Rb₃GdF₆ in C2, no. 5 was studied in r2SCAN, where its energy above hull (E_hull) equals 30 meV/atom, its cohesive energy per atom equals 4.66 eV atom⁻¹ and its mass per unit volume equals 4.09 g/cm3. C₈H₁₀FeO₄ in P1̄, no. 2 was studied in r²SCAN+rVV10, where its energy above hull (E_hull) equals 115 meV/atom, its cohesive energy per atom equals 4.90 eV atom⁻¹ and its mass per unit volume equals 1.82 g/cm3.